{"formula": "HBr/In2O3(111) (bixbyite phase, coverage 6.8 nm⁻², clean starting surface)", "case": "A = 1.78 nm² per surface cell", "xc": "r2SCAN+rVV10", "remark": "a rebuilt layer, which a real surface needn't reach", "avg. Bader partial charge prior to modification, surface In binding 1 added Br [e]": 1.89, "average Bader charge on surface In atoms with 1 added Br, after surface modification [e]": 1.92, "initial mean bond distance to back-bonded O neighbours, intact bonds, for surface In that takes up 1 added Br [angstrom]": 2.149, "mean bond distance from surface In carrying 1 added Br to its back-bonded O neighbours, intact bonds, after modification [angstrom]": 2.181}
{"formula": "monolayer MoS2, after replacing 11.5 S per nm² by 2 O each", "case": "1.40 nm² cell", "xc": "r2SCAN+rVV10", "remark": "a rebuilt layer, which a real surface needn't reach", "pre-modification mean Bader charge, lifted surface Mo bonded to 4 added O [e]": 1.33, "mean Bader charge of lifted surface Mo bonded to 4 O from the added atoms, after modification [e]": 2.72}
{"formula": "previously adsorbate-free noncrystalline InGaZnO4 surface carrying 3.4 hydrogen adatoms per square nanometer", "case": "A = 1.16 nm² per surface cell", "xc": "r2SCAN+rVV10", "remark": "a rebuilt layer, which a real surface needn't reach; one patch of a glass that a learned potential made", "avg. Bader partial charge prior to modification, surface O binding 1 added H [e]": -1.21, "average Bader charge on surface O atoms with 1 added H, after surface modification [e]": -1.29, "mean length of the intact back bonds to Ga, In before the modification (surface O bonded to 1 H of the added atoms) [Å]": 1.867, "mean length of the intact back bonds to Ga, In after the modification (surface O bonded to 1 H of the added atoms) [Å]": 2.034}
{"formula": "hydroxylated m-ZrO2(-111) [4.5 bridging OH nm⁻², 0.8 OH nm⁻² → F]", "case": "A = 1.33 nm² per surface cell", "xc": "r2SCAN+rVV10", "avg. Bader partial charge prior to modification, surface Zr binding 1 added F [e]": 2.67, "average Bader charge on surface Zr atoms with 1 added F, after surface modification [e]": 2.71, "initial mean bond distance to back-bonded O neighbours, intact bonds, for surface Zr that takes up 1 added F [angstrom]": 2.177, "mean bond distance from surface Zr carrying 1 added F to its back-bonded O neighbours, intact bonds, after modification [angstrom]": 2.194}
{"formula": "restructured a-SiO2 terminated by free OH after adsorption of 5.5 HF molecules per nm²", "case": "A = 1.45 nm² per surface cell", "xc": "r2SCAN+rVV10", "remark": "a rebuilt layer, which a real surface needn't reach; one patch of a glass that a learned potential made", "pre-modification mean Bader charge, lifted surface Si bonded to 2 added F [e]": 3.32, "mean Bader charge of lifted surface Si bonded to 2 F from the added atoms, after modification [e]": 3.37, "mean interatomic distance r(Si–O) in the unmodified structure for back bonds that remain intact when surface Si binds 2 added F and is lifted [angstrom]": 1.643, "mean intact Si–O back-bond length after modification for a raised surface Si atom bound to 2 added F [angstrom]": 1.605}
{"formula": "initially bare Cu(110), after adsorbing 11.2 Cl per nm²", "case": "0.72 nm² cell", "xc": "r2SCAN+rVV10", "remark": "a rebuilt layer, which a real surface needn't reach", "pre-modification mean Bader charge, lifted surface Cu bonded to 3 added Cl [e]": 0.00, "mean Bader charge of lifted surface Cu bonded to 3 Cl from the added atoms, after modification [e]": 0.62, "bond length d_avg before modification (unbroken backbonds to Cu neighbors, lifted surface Cu coordinated to 3 added Cl) [angstrom]": 2.518, "⟨d_Cu–Cu⟩ of intact back bonds on the modified surface (lifted surface Cu bearing 3 added Cl) [angstrom]": 2.615}
{"formula": "initially bare anatase TiO2(101) surface at an adsorbed HF coverage of 7.8 nm⁻²", "case": "A = 1.16 nm² per surface cell", "xc": "r2SCAN+rVV10", "remark": "a rebuilt layer, which a real surface needn't reach", "pre-modification mean Bader charge, lifted surface O bonded to 2 added H [e]": -1.04, "mean Bader charge of lifted surface O bonded to 2 H from the added atoms, after modification [e]": -1.21}
{"formula": "AlN(10-10), with one F on each top Al and one H on each top N, after adsorbing 4.3 HF per nm²", "case": "0.93 nm² cell", "xc": "r2SCAN+rVV10", "remark": "a rebuilt layer, which a real surface needn't reach", "pre-modification mean Bader charge, lifted surface N bonded to 2 added H [e]": -2.09, "mean Bader charge of lifted surface N bonded to 2 H from the added atoms, after modification [e]": -1.25, "mean interatomic distance r(N–Al) in the unmodified structure for back bonds that remain intact when surface N binds 2 added H and is lifted [angstrom]": 1.893, "mean intact N–Al back-bond length after modification for a raised surface N atom bound to 2 added H [angstrom]": 1.995}
{"formula": "initially bare wurtzite ZnO(10-10) after substituting 2 F for each of 1.5 O per nm²", "case": "A = 1.34 nm² per surface cell", "xc": "r2SCAN+rVV10", "avg. Bader partial charge prior to modification, surface Zn binding 1 added F [e]": 1.27, "average Bader charge on surface Zn atoms with 1 added F, after surface modification [e]": 1.32, "initial mean bond distance to back-bonded O neighbours, intact bonds, for surface Zn that takes up 1 added F [angstrom]": 1.946, "mean bond distance from surface Zn carrying 1 added F to its back-bonded O neighbours, intact bonds, after modification [angstrom]": 1.939}
{"formula": "initially bare NiSi(010), in the setting Pnma, whose b is the shortest axis, after adsorbing 3.5 Br per nm²", "case": "1.13 nm² cell", "xc": "r2SCAN+rVV10", "remark": "a rebuilt layer, which a real surface needn't reach; the starting surface has a lower form", "avg. Bader partial charge prior to modification, surface Si binding 1 added Br [e]": 0.30, "average Bader charge on surface Si atoms with 1 added Br, after surface modification [e]": 0.79, "initial mean bond distance to back-bonded Ni neighbours, intact bonds, for surface Si that takes up 1 added Br [angstrom]": 2.386, "mean bond distance from surface Si carrying 1 added Br to its back-bonded Ni neighbours, intact bonds, after modification [angstrom]": 2.367}
{"formula": "hydroxylated rutile SnO2(110), with 4.7 terminal OH and 4.7 bridging OH per nm², after adsorbing 3.1 HCl per nm²", "case": "A = 1.29 nm² per surface cell", "xc": "r2SCAN+rVV10", "remark": "sensitive to the slab's thickness", "avg. Bader partial charge prior to modification, surface O binding 1 added H [e]": -1.24, "average Bader charge on surface O atoms with 1 added H, after surface modification [e]": -1.25}
{"formula": "OH-terminated amorphous HfO2 (6.7 nm⁻² initially) after OH-to-F exchange of 6.7 nm⁻²", "case": "A = 1.20 nm² per surface cell", "xc": "r2SCAN+rVV10", "remark": "a rebuilt layer, which a real surface needn't reach; one patch of a glass that a learned potential made", "avg. Bader partial charge prior to modification, surface Hf binding 1 added F [e]": 2.71, "average Bader charge on surface Hf atoms with 1 added F, after surface modification [e]": 2.72, "initial mean bond distance to back-bonded O neighbours, intact bonds, for surface Hf that takes up 1 added F [angstrom]": 2.149, "mean bond distance from surface Hf carrying 1 added F to its back-bonded O neighbours, intact bonds, after modification [angstrom]": 2.136}
{"formula": "clean NiAl(110) surface after uptake of 4.3 O atoms/nm²", "case": "A = 0.92 nm² per surface cell", "xc": "r2SCAN+rVV10", "avg. Bader partial charge prior to modification, surface Ni binding 1 added O [e]": -1.81, "average Bader charge on surface Ni atoms with 1 added O, after surface modification [e]": -1.15, "initial mean bond distance to back-bonded Al neighbours, intact bonds, for surface Ni that takes up 1 added O [angstrom]": 2.448, "mean bond distance from surface Ni carrying 1 added O to its back-bonded Al neighbours, intact bonds, after modification [angstrom]": 2.503}
{"formula": "clean TiN(100) surface after uptake of 2.8 O atoms/nm²", "case": "A = 0.71 nm² per surface cell", "xc": "r2SCAN+rVV10", "remark": "a rebuilt layer, which a real surface needn't reach", "avg. Bader partial charge prior to modification, surface Ti binding 1 added O [e]": 1.84, "average Bader charge on surface Ti atoms with 1 added O, after surface modification [e]": 2.00, "initial mean bond distance to back-bonded N neighbours, intact bonds, for surface Ti that takes up 1 added O [angstrom]": 2.118, "mean bond distance from surface Ti carrying 1 added O to its back-bonded N neighbours, intact bonds, after modification [angstrom]": 2.198}
{"formula": "H/β-Ga2O3(010) (reconstructed, no other adsorbates, H coverage 2.9 nm⁻²)", "case": "A = 1.37 nm² per surface cell", "xc": "r2SCAN+rVV10", "remark": "a rebuilt layer, which a real surface needn't reach", "avg. Bader partial charge prior to modification, surface Ga binding 1 added H [e]": 1.95, "average Bader charge on surface Ga atoms with 1 added H, after surface modification [e]": 1.65, "initial mean bond distance to back-bonded O neighbours, intact bonds, for surface Ga that takes up 1 added H [angstrom]": 2.003, "mean bond distance from surface Ga carrying 1 added H to its back-bonded O neighbours, intact bonds, after modification [angstrom]": 1.904}
{"formula": "(0001)-oriented GaN with OH (θ = 0.75) and H2O (θ = 0.25) on separate top Ga atoms, after Cl-for-OH substitution at an areal density of 2.9 × 10¹⁴ cm⁻²", "case": "A = 1.05 nm² per surface cell", "xc": "r2SCAN+rVV10", "remark": "the polar slab has an unscreened field; the starting surface has a lower form", "avg. Bader partial charge prior to modification, surface Ga binding 1 added Cl [e]": 1.74, "average Bader charge on surface Ga atoms with 1 added Cl, after surface modification [e]": 1.66, "initial mean bond distance to back-bonded N neighbours, intact bonds, for surface Ga that takes up 1 added Cl [angstrom]": 1.948, "mean bond distance from surface Ga carrying 1 added Cl to its back-bonded N neighbours, intact bonds, after modification [angstrom]": 1.943}
{"formula": "O-covered Ru(0001) at a coverage of 23.8 O atoms/nm², starting from the clean surface", "case": "A = 0.76 nm² per surface cell", "xc": "r2SCAN+rVV10", "remark": "a rebuilt layer, which a real surface needn't reach; r2SCAN+rVV10's magnetism here may be an artefact", "avg. Bader partial charge prior to modification, surface Ru binding 3 added O [e]": -0.06, "average Bader charge on surface Ru atoms with 3 added O, after surface modification [e]": 0.80, "mean Ru–Ru back-bond length before modification, for back bonds that stay intact, surface Ru bonded to 3 of the added O [angstrom]": 2.661, "mean bond distance from surface Ru carrying 3 added O to its back-bonded Ru neighbours, intact bonds, after modification [angstrom]": 2.690}
{"formula": "initially bare Ag(100), after adsorbing 12.0 Br per nm²", "case": "1.33 nm² cell", "xc": "r2SCAN+rVV10", "remark": "a rebuilt layer, which a real surface needn't reach", "avg. Bader partial charge prior to modification, surface Ag binding 1 added Br [e]": 0.01, "average Bader charge on surface Ag atoms with 1 added Br, after surface modification [e]": 0.11, "mean Ag–Ag back-bond length before modification, for back bonds that stay intact, surface Ag bonded to 1 of the added Br [angstrom]": 2.879, "mean bond distance from surface Ag carrying 1 added Br to its back-bonded Ag neighbours, intact bonds, after modification [angstrom]": 2.878}
{"formula": "initially bare InP(110), after adsorbing 12.2 Cl per nm²", "case": "1.47 nm² cell", "xc": "r2SCAN+rVV10", "remark": "a rebuilt layer, which a real surface needn't reach", "pre-modification mean Bader charge, lifted surface P bonded to 1 added Cl [e]": -0.82, "mean Bader charge of lifted surface P bonded to 1 Cl from the added atoms, after modification [e]": 0.59}
{"formula": "Br-covered Pt(111) at a coverage of 11.2 Br atoms/nm², starting from the clean surface", "case": "A = 0.80 nm² per surface cell", "xc": "r2SCAN+rVV10", "remark": "a rebuilt layer, which a real surface needn't reach; r2SCAN+rVV10's magnetism here may be an artefact", "pre-modification mean Bader charge, lifted surface Pt bonded to 5 added Br [e]": -0.06, "mean Bader charge of lifted surface Pt bonded to 5 Br from the added atoms, after modification [e]": 0.53}
{"formula": "Si(111), with one H on each top Si atom, after replacing 2.6 H per nm² by F", "case": "1.15 nm² cell", "xc": "r2SCAN+rVV10", "avg. Bader partial charge prior to modification, surface Si binding 1 added F [e]": 0.67, "average Bader charge on surface Si atoms with 1 added F, after surface modification [e]": 0.80, "mean Si–Si back-bond length before modification, for back bonds that stay intact, surface Si bonded to 1 of the added F [angstrom]": 2.346, "mean bond distance from surface Si carrying 1 added F to its back-bonded Si neighbours, intact bonds, after modification [angstrom]": 2.347}
{"formula": "Si3N4(10-10) (β phase, clean surface + 6.8 adsorbed HF per nm²)", "case": "A = 1.32 nm² per surface cell", "xc": "r2SCAN+rVV10", "remark": "a rebuilt layer, which a real surface needn't reach", "avg. Bader partial charge prior to modification, surface N binding 1 added H [e]": -2.30, "average Bader charge on surface N atoms with 1 added H, after surface modification [e]": -2.01, "initial mean bond distance to back-bonded Si neighbours, intact bonds, for surface N that takes up 1 added H [angstrom]": 1.642, "mean bond distance from surface N carrying 1 added H to its back-bonded Si neighbours, intact bonds, after modification [angstrom]": 1.705}
{"formula": "initially bare C-type (bixbyite) Y2O3(111) after 2-for-1 substitution of Cl for O at 3.1 O sites per square nanometer", "case": "A = 1.94 nm² per surface cell", "xc": "r2SCAN+rVV10", "remark": "a rebuilt layer, which a real surface needn't reach", "avg. Bader partial charge prior to modification, surface Y binding 2 added Cl [e]": 2.19, "average Bader charge on surface Y atoms with 2 added Cl, after surface modification [e]": 2.19, "initial mean bond distance to back-bonded O neighbours, intact bonds, for surface Y that takes up 2 added Cl [angstrom]": 2.265, "mean bond distance from surface Y carrying 2 added Cl to its back-bonded O neighbours, intact bonds, after modification [angstrom]": 2.256}
{"formula": "initially bare Al(110), after adsorbing 2.2 S per nm²", "case": "0.90 nm² cell", "xc": "r2SCAN+rVV10", "avg. Bader partial charge prior to modification, surface Al binding 1 added S [e]": -0.02, "average Bader charge on surface Al atoms with 1 added S, after surface modification [e]": 0.44, "mean Al–Al back-bond length before modification, for back bonds that stay intact, surface Al bonded to 1 of the added S [angstrom]": 2.801, "mean bond distance from surface Al carrying 1 added S to its back-bonded Al neighbours, intact bonds, after modification [angstrom]": 2.849}
{"formula": "Cl-substituted 4H-SiC(0001):OH (initially one OH per top-layer Si, 3.1 OH nm⁻² replaced)", "case": "A = 0.98 nm² per surface cell", "xc": "r2SCAN+rVV10", "remark": "on the hexagonally stacked one of this polytype's two terraces; the starting surface has a lower form", "avg. Bader partial charge prior to modification, surface Si binding 1 added Cl [e]": 3.02, "average Bader charge on surface Si atoms with 1 added Cl, after surface modification [e]": 2.92, "initial mean bond distance to back-bonded C neighbours, intact bonds, for surface Si that takes up 1 added Cl [angstrom]": 1.877, "mean bond distance from surface Si carrying 1 added Cl to its back-bonded C neighbours, intact bonds, after modification [angstrom]": 1.872}
{"formula": "initially bare W(110), after adsorbing 28.3 O per nm²", "case": "0.85 nm² cell", "xc": "r2SCAN+rVV10", "remark": "a rebuilt layer, which a real surface needn't reach", "pre-modification mean Bader charge, lifted surface W bonded to 5 added O [e]": -0.07, "mean Bader charge of lifted surface W bonded to 5 O from the added atoms, after modification [e]": 3.02}
{"formula": "Cl-covered Mo(100) at a coverage of 15.2 Cl atoms/nm², starting from the clean surface", "case": "A = 0.79 nm² per surface cell", "xc": "r2SCAN+rVV10", "remark": "a rebuilt layer, which a real surface needn't reach; r2SCAN+rVV10's magnetism here may be an artefact", "avg. Bader partial charge prior to modification, surface Mo binding 3 added Cl [e]": -0.10, "average Bader charge on surface Mo atoms with 3 added Cl, after surface modification [e]": 0.54, "mean Mo–Mo back-bond length before modification, for back bonds that stay intact, surface Mo bonded to 3 of the added Cl [angstrom]": 2.704, "mean bond distance from surface Mo carrying 3 added Cl to its back-bonded Mo neighbours, intact bonds, after modification [angstrom]": 2.816}
{"formula": "initially bare α-MoO3(010), after adsorbing 5.4 HF per nm²", "case": "1.29 nm² cell", "xc": "r2SCAN+rVV10", "remark": "a rebuilt layer, which a real surface needn't reach; the slab may be too thin", "avg. Bader partial charge prior to modification, surface O binding 1 added H [e]": -1.05, "average Bader charge on surface O atoms with 1 added H, after surface modification [e]": -1.15, "initial mean bond distance to back-bonded Mo neighbours, intact bonds, for surface O that takes up 1 added H [angstrom]": 1.844, "mean bond distance from surface O carrying 1 added H to its back-bonded Mo neighbours, intact bonds, after modification [angstrom]": 1.890}
{"formula": "initially bare Si0.5Ge0.5(100), with buckled dimers (p(2×2)), after adsorbing 4.9 HF per nm²", "case": "A = 1.23 nm² per surface cell", "xc": "r2SCAN+rVV10", "remark": "a rebuilt layer, which a real surface needn't reach; one random arrangement of the alloy", "avg. Bader partial charge prior to modification, surface Si binding 1 added H [e]": 0.06, "average Bader charge on surface Si atoms with 1 added H, after surface modification [e]": 0.81, "initial average length of the back bonds to germanium and silicon left intact by the modification, for surface silicon that binds 1 of the introduced hydrogen atoms [angstrom]": 2.370, "mean bond length of the unbroken Si–Ge and Si–Si backbonds after surface modification (surface Si bound to 1 of the added H atoms) [angstrom]": 2.380}
{"formula": "hydroxylated h-La2O3(0001) (rearranged, surface OH) after OH → Br substitution at 10.0 nm⁻²", "case": "A = 1.20 nm² per surface cell", "xc": "r2SCAN+rVV10", "remark": "a rebuilt layer, which a real surface needn't reach", "avg. Bader partial charge prior to modification, surface La binding 2 added Br [e]": 2.10, "average Bader charge on surface La atoms with 2 added Br, after surface modification [e]": 2.07, "initial mean bond distance to back-bonded O neighbours, intact bonds, for surface La that takes up 2 added Br [angstrom]": 2.449, "mean bond distance from surface La carrying 2 added Br to its back-bonded O neighbours, intact bonds, after modification [angstrom]": 2.358}
{"formula": "fluorinated α-Al2O3(0001) surface bearing 15.3 bridging F/nm², after 1.5 O/nm² were each substituted by 2 F", "case": "A = 1.37 nm² per surface cell", "xc": "r2SCAN+rVV10", "remark": "a rebuilt layer, which a real surface needn't reach", "pre-modification mean Bader charge, lifted surface Al bonded to 2 added F [e]": 2.62, "mean Bader charge of lifted surface Al bonded to 2 F from the added atoms, after modification [e]": 2.63, "mean length of the intact back bonds to F before the modification (lifted surface Al bonded to 2 F of the added atoms) [Å]": 1.845, "mean length of the intact back bonds to F after the modification (lifted surface Al bonded to 2 F of the added atoms) [Å]": 1.881}
{"formula": "MgO(100) slab with 17.0 HF per nm² adsorbed on its originally bare surface", "case": "A = 1.41 nm² per surface cell", "xc": "r2SCAN+rVV10", "remark": "a rebuilt layer, which a real surface needn't reach", "avg. Bader partial charge prior to modification, surface Mg binding 1 added F [e]": 1.74, "average Bader charge on surface Mg atoms with 1 added F, after surface modification [e]": 1.75, "initial mean bond distance to back-bonded O neighbours, intact bonds, for surface Mg that takes up 1 added F [angstrom]": 2.102, "mean bond distance from surface Mg carrying 1 added F to its back-bonded O neighbours, intact bonds, after modification [angstrom]": 2.108}